DFT results

LaZnInTe3 (Cmcm) / r2SCAN+rVV10 / nearest-neighbour bond length d(Zn–Te) 2.66 Å / nearest-neighbour bond length d(La–Te) 3.20 Å / nearest-neighbour bond length d(In–Te) 3.42 Å
KTaI3Cl3 (R3m) / r2SCAN shifted to the HSE06 gap+SOC / n_o(589 nm) 2.63 / real part of the refractive index for E ∥ c at 589 nm 2.38
Ti3RhSi3 (Cmcm) / r²SCAN / mean atomic volume 15 Å³ per atom
Mg8IrGe2 (C2/m, monoclinic), 193Ir Mössbauer spectroscopy / r²SCAN / Ir isomer shift relative to Ir metal 0.52 mm/s
Ag2AlCl6 (C2/c, monoclinic) / r2SCAN+rVV10 / computed band gap 0.0 eV
MgPdAs (P4/nmm, tetragonal) / r²SCAN / color coordinate L* 53 / a* value 7 / b* -19 / C*_ab 21
La3Y2Sn3 (P6_3/mcm, hexagonal) / r²SCAN / mean Bader basin volume V_Bader of La 29.4 Å^3 / mean Bader basin volume V_Bader of Y 19.4 Å^3 / mean Bader basin volume V_Bader of Sn 43.0 Å^3
BaGd2CuO5 (Pnma) / r2SCAN+U / convex hull distance ΔE_hull 0.0 meV per atom / density 7.76 g/cc
Tl3PaGe2Te6 (C2/m, monoclinic) / r2SCAN+rVV10 / occupation n_6s per Tl atom 1.9 / mean energy of the filled thallium 6s states measured from the valence band edge -4.93 eV / occupation n_6p per Tl atom 1.1 / occupation n_6d per Pa atom 2.9 / occupation n_5f per Pa atom 1.6 / mean energy of the filled protactinium 5f states measured from the valence band edge -1.12 eV
Na3Ti2O2(PO4)2F (Fmm2, orthorhombic) / r²SCAN / m_h* along a 2.2 mₑ / hole mass parallel to the c-axis 2.5 mₑ
Ce3NiSiS7 (P63) / r²SCAN / occupation n_3p per S atom 4.6 / DOS-weighted average of E − E_F over occupied S 3p states -3.60 eV
CaLaRu6B4 (Pmmm, orthorhombic) / r²SCAN / mean Bader basin volume V_Bader of Ca 12.1 Å^3 / mean Bader basin volume V_Bader of La 18.3 Å^3 / mean Bader basin volume V_Bader of Ru 16.2 Å^3 / mean Bader basin volume V_Bader of B 8.1 Å^3